{"formula": "elementary step SiI3* + * → SiI2* + I* on Mo(110)", "xc": "harmonic transition-state theory on optB88-vdW//rev-vdW-DF2", "remark": "the same calculation in rev-vdW-DF2 missed its lab check on barriers; a reactant or product has no intact minimum; further bonds break past the saddle", "log10 of the forward rate constant in s⁻¹ (200 °C)": 12.2, "log10 of the forward rate constant in s⁻¹ (300 °C)": 12.3, "log10 of the forward rate constant in s⁻¹ (400 °C)": 12.3}